Computed values

ωB97X-D3(BJ) gives the transition state of the gas-phase oxidative addition W(CO)5 + CH3CH2I → W(C2H5)I(CO)5 (singlet path) a breaking C–I bond length of 2.63 Å, a Mayer bond order of the breaking C–I bond of 0.52, a forming W–C bond length of 2.90 Å, a BO_Mayer(W–C) of the forming bond of 0.33, a forming W–I bond length of 2.85 Å and a BO_Mayer(W–I) of the forming bond of 0.51.
PBE0-D3(BJ) gives gaseous CI4 a C-L bond length (L bound through I) of 2.149 Å, an intrinsic atomic orbital charge on the central C of -0.52 e and a QTAIM charge on the central C of -0.63 e.
ωB97X-D3(BJ) gives the gas-phase oxidative addition Rh(acac)(CO) + CH3CH2I → Rh(C2H5)(acac)I(CO) (acac: acetylacetonate) a product C-I distance for the bond that was broken of 3.39 Å, a C-I Mayer BO (cleaved bond, product) of 0.00, a Rh-C distance in the product (new bond) of 2.04 Å, a Mayer bond order (MBO) of the newly formed Rh–C bond in the product of 1.05, a Rh-I distance in the product (new bond) of 2.58 Å and a Mayer bond order (MBO) of the newly formed Rh–I bond in the product of 1.03.
ωB97X-D3(BJ) predicts that the gas-phase oxidative addition Pt(CH3)2 + CH3CH2I → Pt(C2H5)(CH3)2I has a product C-I distance for the bond that was broken of 3.69 Å, a C-I Mayer BO (cleaved bond, product) of 0.03, a Pt-C distance in the product (new bond) of 2.01 Å, a Mayer bond order (MBO) of the newly formed Pt–C bond in the product of 0.95, a Pt-I distance in the product (new bond) of 2.61 Å and a Mayer bond order (MBO) of the newly formed Pt–I bond in the product of 0.78.
ωB97X-D3(BJ) gives the transition state for gas-phase oxidative addition of CH3CH2I to RhCl(PF3) to give Rh(C2H5)ClI(PF3) (singlet path) a breaking C–I bond length of 2.39 Å, a Mayer bond order of the breaking C–I bond of 0.70, a forming Rh–C bond length of 2.32 Å, a BO_Mayer(Rh–C) of the forming bond of 0.35, a forming Rh–I bond length of 2.59 Å and a BO_Mayer(Rh–I) of the forming bond of 0.67.
ωB97X-D3(BJ) gives the gas-phase oxidative addition Ru(tmm)(CO)2 + CH3CH2I → Ru(C2H5)(tmm)I(CO)2 (tmm: trimethylenemethane) (remark: a species has a lower, rearranged form) a product C-I distance for the bond that was broken of 4.59 Å, a C-I Mayer BO (cleaved bond, product) of 0.00, a Ru-C distance in the product (new bond) of 2.23 Å, a Mayer bond order (MBO) of the newly formed Ru–C bond in the product of 0.85, a Ru-I distance in the product (new bond) of 2.71 Å and a Mayer bond order (MBO) of the newly formed Ru–I bond in the product of 0.89.
ωB97X-D3(BJ) predicts that the pre-reactive complex for the oxidative addition reaction PtCl2(CO)2 + CH3CH2I → Pt(C2H5)Cl2I(CO)2 in the gas phase (singlet) has a scissile C–I bond distance of 2.14 Å, a C-I MBO (bond broken on reaction) of 1.01, a Pt–C distance (bond formed in the reaction) of 3.82 Å, a platinum-carbon bond order from Mayer analysis for the bond that the reaction forms of 0.00, a Pt–I distance (bond formed in the reaction) of 3.51 Å and a platinum-iodine bond order from Mayer analysis for the bond that the reaction forms of 0.12.
ωB97X-D3(BJ) predicts that the gas-phase oxidative addition Ir(C2H4)Cp + CH3CH2I → Ir(C2H4)(C2H5)CpI has a product C-I distance for the bond that was broken of 3.20 Å, a C-I Mayer BO (cleaved bond, product) of 0.02, an Ir-C distance in the product (new bond) of 2.13 Å, a Mayer bond order (MBO) of the newly formed Ir–C bond in the product of 0.86, an Ir-I distance in the product (new bond) of 2.62 Å and a Mayer bond order (MBO) of the newly formed Ir–I bond in the product of 0.84.
ωB97X-D3(BJ) predicts that the transition state of the gas-phase oxidative addition Ru(tmm)(CO)2 + CH3CH2I → Ru(C2H5)(tmm)I(CO)2 (singlet path; tmm: trimethylenemethane) has a breaking C–I bond length of 2.61 Å, a Mayer bond order of the breaking C–I bond of 0.53, a forming Ru–C bond length of 2.70 Å, a BO_Mayer(Ru–C) of the forming bond of 0.34, a forming Ru–I bond length of 2.75 Å and a BO_Mayer(Ru–I) of the forming bond of 0.60.
ωB97X-D3(BJ) predicts that the transition state of the gas-phase oxidative addition CoCp(CO) + CH3CH2I → Co(C2H5)CpI(CO) (triplet path) has a breaking C–I bond length of 2.49 Å, a Mayer bond order of the breaking C–I bond of 0.51, a forming Co–C bond length of 2.02 Å, a BO_Mayer(Co–C) of the forming bond of 0.63, a forming Co–I bond length of 2.61 Å and a BO_Mayer(Co–I) of the forming bond of 0.67.
ωB97X-D3(BJ) predicts that the transition state for gas-phase oxidative addition of CH3CH2I to Co(CO)2(NO) to give Co(C2H5)I(CO)2(NO) (singlet path) (remark: spin-contaminated) has a breaking C–I bond length of 2.55 Å, a Mayer bond order of the breaking C–I bond of 0.56, a forming Co–C bond length of 2.43 Å, a BO_Mayer(Co–C) of the forming bond of 0.36, a forming Co–I bond length of 2.59 Å and a BO_Mayer(Co–I) of the forming bond of 0.60.
ωB97X-D3(BJ) gives the transition state for gas-phase oxidative addition of CH3CH2I to Rh(CH2CHCH2)(CO) to give Rh(CH2CHCH2)(C2H5)I(CO) (singlet path) a breaking C–I bond length of 2.34 Å, a Mayer bond order of the breaking C–I bond of 0.70, a forming Rh–C bond length of 2.28 Å, a BO_Mayer(Rh–C) of the forming bond of 0.37, a forming Rh–I bond length of 2.64 Å and a BO_Mayer(Rh–I) of the forming bond of 0.58.